Task: estimate the r2SCAN on r2SCAN+rVV10 geometries result for a Pca2_1 Hf0.5Zr0.5O2 (001) slab in vacuum (6 cation layers) (polar axis c, Hf and Zr in alternate planes, 1×2 cell, with 2 × (OH⁻ added on the positive face and H⁺ added on the negative face), doped with 2 La for Hf and 1 O vacancy per 53 Å² cell, dopants in the middle layers) (remark: not checked against measurements; includes a rearrangement of a face).
Answer: La doping energy ΔE with uptake of La2O3 (hexagonal) and release of HfO2 (monoclinic) 0.144 eV per La

Task: estimate the DFT-r2SCAN result for cleavage through a sheet of S on Cu sites in the (111) plane of Cu in Fm-3m (9.04 S per nm² or 1 per 2 primitive cells of the plane, neutral cell, cut between atomic planes 2.06 Å apart) (remark: not checked against measurements).
Answer: relaxed cleavage energy (sum over both faces) 1.22 J m⁻²

Q: What does HSE06 on r2SCAN geometries give for a Ga atom (neighbours O at 1.89, 1.91, 1.94 and 2.05 Å; H at 1.65 Å; nearest metal In at 3.15 Å; 1.65 Å from the defect) at an O vacancy holding two H (charge 0; as two H on metals; the missing O was bonded to 3 In and 1 Ga; nearest metals Ga at 2.1 Å, In at 2.2 Å, In at 2.2 Å, In at 2.3 Å and In at 3.6 Å) in amorphous In-Ga oxide (In:Ga = 3:1) (remark: such values missed their lab check; a learned potential made the glass)?
A: The NQCC C_Q for Ga-71 is -18.2 MHz and the electric field gradient asymmetry parameter is 0.81.

Task: estimate the DFT-r2SCAN result for an O atom (bonded to 2 In and 1 Ga; to 3 In and 1 Ga without the defect; 3.26 Å from the defect) at an O vacancy holding one H (charge -1; as H on metal; the missing O was bonded to 4 In; nearest metals In at 2.0 Å, In at 2.2 Å, In at 2.4 Å, In at 2.6 Å and Ga at 3.4 Å) in amorphous In-Ga oxide (In:Ga = 2:1) (remark: such values missed their lab check; a learned potential made the glass; it may ionize in a larger cell; metals trap two of the electrons, and in HSE06 such forms are almost never as stable as charge +1; includes a lasting rearrangement of the glass).
Answer: ¹⁷O quadrupolar coupling constant C_Q 5.02 MHz and electric field gradient asymmetry parameter 0.40

Q: What does DFT-r2SCAN give for an O atom (bonded to 3 Ga; to 1 In and 3 Ga without the defect; 2.95 Å from the defect) at an O vacancy (charge +2; the missing O was bonded to 2 Ga and 1 Zn; nearest metals Ga at 2.3 Å, Zn at 2.4 Å, Ga at 2.6 Å, Ga at 3.5 Å and Ga at 3.6 Å) in amorphous In-Ga-Zn-O (In:Ga:Zn = 1:4:1) (remark: such values missed their lab check; a learned potential made the glass)?
A: The ¹⁷O quadrupolar coupling constant C_Q is 4.68 MHz and the electric field gradient asymmetry parameter is 0.61.

Task: estimate the DFT-r2SCAN result for F at the Σ5 (310)[001] symmetric tilt grain boundary in fcc Ir (most stable interstitial site that displaces no host atom, one solute atom per 0.94 nm²) (remark: this method missed its lab check).
Answer: impurity segregation energy with respect to the substitutional position in bulk Ir (negative = attractive) -0.74 eV

Q: What does r2SCAN+rVV10 give for the reaction N-W(NtBu)2(NMe2)* + NH3 + NH3 → N-W(NtBu)2(NH2)* + HNMe2 + NH3 (co-reactant's ligand exchange; following N-H* + W(NtBu)2(NMe2)2 → N-W(NtBu)2(NMe2)* + HNMe2; the grafted W is bonded to one NH of the surface) on β-Si3N4(0001) with 6.0 NH2 and 6.0 NH per nm² (1.50 nm² cell) (remark: this method missed its lab check on barriers; a higher saddle may lie on the way)?
A: The E_act (adsorbed reactants → TS) is 1.83 eV, the ETS relative to the separated reactants is 1.07 eV and the reverse barrier from the adsorbed products is 0.83 eV.

Task: estimate the LAK ΔSCF on r2SCAN geometries result for an O atom (neighbours Zn at 1.99 Å (which has 4 O), In at 2.08 Å (5 O), In at 2.14 Å (5 O); 2.47 Å from the defect) at an O vacancy holding one H (charge -1; as H on metal; the missing O was bonded to 2 In and 2 Zn; nearest metals In at 1.9 Å, Zn at 2.1 Å, Zn at 2.1 Å, In at 2.2 Å and Zn at 3.5 Å) in amorphous In-Zn-O with In:Zn = 1:2 (remark: not checked against measurements; a learned potential made the glass; it may ionize in a larger cell; metals trap two of the electrons, and in HSE06 such forms are almost never as stable as charge +1; without the cell's charged background, about 0.2 eV higher per unit of positive charge).
Answer: O 1s core-level binding energy shift relative to the O average in the defect-free film -0.59 eV

Q: What does PBEsol at r2SCAN's lattice give for a Ga dopant on an In site adjacent to a C dopant on an O site in bixbyite In2O3 (charge +4, C1 symmetry, local vibrational mode: the 3rd highest of 3 found about its light atoms, mainly a stretch of Ga-C) (remark: its lab check passed, but had no case like this; the defect has a further local mode, which wasn't calculated)?
A: The harmonic vibrational frequency is 783 cm-1.

Q: What does DFT-HSE06 give for a C vacancy defect adjacent to a P dopant on a Si site in 3C-SiC in F-43m (3C polytype, charge 0, spin 1/2, about Cs symmetry, nucleus: Si with 4 C at 1.88 to 1.89 Å, 3.05 Å from the atom with the most spin, mean of 2 alike) (remark: the isotropic part lacks core polarization)?
A: The isotropic ²⁹Si hyperfine parameter A_iso is -19.5 MHz and the anisotropic HF interaction constant b for ²⁹Si (defined by A∥ = a + 2b) is -1.64 MHz.

Task: estimate the HSE06 ΔSCF result for an added O atom (bonded to 2 Si at 1.62 Å with an angle of 124°; 1.1 Å into the amorphous SiO2 from the Si/SiO2 interface at the channel's upper face) at interstitial O (charge 0; 1.1 Å into the amorphous SiO2 from the Si/SiO2 interface at the channel's upper face) in a stack of HfO2/SiO2 on Si(001) (remark: atoms' shifts narrowly missed their lab check; one small model of the interface; atoms move off their sites).
Answer: O 1s core-electron binding energy (CEBE) minus its mean inside the amorphous SiO2 on the channel's top face without the defect -0.50 eV

Task: estimate the r2SCAN+rVV10 result for tetragonal (P42/nmc) HfO2 with Ba on 3.12% of the cation sites and Mo on 3.12% of the cation sites (stress-free, one quasi-random Hf30BaMoO64 cell).
Answer: CN_eff(Ba) 7.9, mean interatomic distance from Ba to its bonded neighbors 2.527 Å, CN_eff(Hf) 6.5, mean interatomic distance from Hf to its bonded neighbors 2.131 Å, CN_eff(Mo) 4.0 and mean interatomic distance from Mo to its bonded neighbors 1.790 Å

Task: estimate the PBEsol on HSE06 geometries result for a P dopant on a Si site adjacent to a Hf dopant on a Si site in α-quartz SiO2 (charge 0, spin 1/2, about C1 symmetry, nucleus: P with 4 O at 1.58 to 1.73 Å, part of the defect and with the most spin) (remark: this charge is never the stable one; the isotropic part lacks core polarization; in a test radical the isotropic part was over 25% off the all-electron value).
Answer: isotropic component of the phosphorus-31 hyperfine tensor 3284 MHz and anisotropic part of the ³¹P hyperfine tensor, (A∥ − a_iso)/2 131 MHz

Q: What does HSE06 ΔSCF on r2SCAN geometries give for a Sc dopant on a Hf site adjacent to a Mg dopant on a Hf site in m-HfO2 (charge -1, atom: Mg with 7 O at 2.03 to 2.30 Å, part of the defect) (remark: such values missed their lab check, which had only other elements; the frozen core may make Mg's shifts 10 to 20% too large)?
A: The Mg 2p XPS chemical shift vs. Mg on the Hf site (q = -2) is 0.47 eV.

Q: What does r2SCAN+rVV10//rev-vdW-DF2 give for SiH3CH3* → SiH2CH3* + H* on F-precovered, Si-terminated Mo3Si(110) (17.7 F/nm²) (1.35 nm² cell) (remark: the same calculation in rev-vdW-DF2 missed its lab check on clean surfaces' barriers; the surface itself rearranges; the layer rearranges into a higher form than its reference, and a lower one may exist; an adsorbed state may be short-lived)?
A: The Ea of the reverse step, with the products adsorbed apart as the reference is 1.41 eV.

Q: What does rev-vdW-DF2 give for the RhCp-covered Rh (100) surface (1.16 nm² cell) (remark: not checked against measurements)?
A: The E_f per adsorbate at 0.9 nm⁻² (average, referenced to Rh(s), CH4(g) and H2(g)) is 4.42 eV, the E_f per adsorbate at 1.7 nm⁻² (average, referenced to Rh(s), CH4(g) and H2(g)) is 4.46 eV, the E_f per adsorbate at 2.6 nm⁻² (average, referenced to Rh(s), CH4(g) and H2(g)) is 4.55 eV and the E_f per adsorbate at 3.4 nm⁻² (average, referenced to Rh(s), CH4(g) and H2(g)) is 4.56 eV.